{"compound": "NiSi (010)", "space_group": "Pmmn, no. 59", "system": "4.9 Å film", "method": "LDA (VWN)", "density of states at the Fermi energy [states/eV per atom]": 0.483}
{"compound": "Ti2NiSn", "space_group": "Ama2", "method": "DFT-r2SCAN", "density of states at the Fermi energy [states/eV per atom]": 0.831}